Simulation summary

Cu3Sn [P6_3/mmc, #194] (+2% (0001) biaxial strain) was studied in r²SCAN (remark: doubtful), where its energy relative to the unstrained cell equals 5.699 meV/atom.
hcp Au [P63/mmc] (-1% uniaxial strain along [11-20]) was studied in DFT-LDA (remark: doubtful: the k-mesh, or the interpolation on it, may be too coarse), where its energy relative to the unstrained cell equals 0.649 meV/atom and its uniaxial stress, positive in tension equals -1.337 GPa.
Within PET-MAD-S 1.6 (machine-learned potential), NbTi5C6 [P-3m1, #164] (+3% strain applied along the [0001] axis) is found to have an energy relative to the unstrained cell of 11.30 meV/atom and a uniaxial stress, positive in tension of 11.87 GPa.
Within PET-OMAD-S+D3(BJ) (machine-learned potential), AgHg2GaTe4 [I-42m, #121] (-2.4% (001) biaxial strain) is found to have an energy relative to the unstrained cell of 4.422 meV/atom and a mean in-plane stress, positive in tension of -0.954 GPa.
SrAg5 [P6/mmm, #191] (+3% (11-20) biaxial strain) was studied in DFT-LDA (remark: doubtful), where its energy relative to the unstrained cell equals 16.05 meV/atom.
beta-Si3N4 [P63/m] (+2.25% shear strain between [0001] and [1-100]) was studied in GFN1-xTB (tight binding), where its energy relative to the unstrained cell equals 1.281 meV/atom and its shear stress equals 1.608 GPa.
sodium metaborate [Cmc2_1, #36] (-1.5% strain applied along the [010] axis) was studied in DFT-LDA (remark: doubtful: it relaxed to a cell whose proportions differ from the given one's by over 8%), where its energy relative to the unstrained cell equals 0.446 meV/atom and its uniaxial stress, positive in tension equals -0.712 GPa.
Within GGA-PBEsol, KNbO3 [P4mm] (-4.5% uniaxial strain along [001], other dimensions held) is found to have an energy relative to the unstrained cell of 19.02 meV/atom.
Ca4OS3 [Pmn2_1, #31] ([100], [010] shear strain component = +3.6%) was studied in PET-MAD-S 1.6 (machine-learned potential), where its energy relative to the unstrained cell equals 0.457 meV/atom and its shear stress equals 0.143 GPa.
Within MS-B86bl, barium indium oxide [Ima2, #46] (+1% (001) biaxial strain) is found to have an energy relative to the unstrained cell of 1.535 meV/atom and a mean in-plane stress, positive in tension of 1.671 GPa.
Within WC, Cs2RbRhCl6 [Fm-3m] (+1.5% shear strain between [110] and [001]) is found to have an energy relative to the unstrained cell of 0.032 meV/atom and a shear stress of 0.033 GPa.
Within PET-OMAD-S+D3(BJ) (machine-learned potential), Ba2La4SO7 [R3m, #160] (+4.5% (0001) biaxial strain) is found to have an energy relative to the unstrained cell of 20.50 meV/atom and a mean in-plane stress, positive in tension of 3.494 GPa.